compound	symmetry	functional	hole conductivity effective mass (directional harmonic mean) [m_0]
Nb2LiNaO6	R3	revPBE	2.857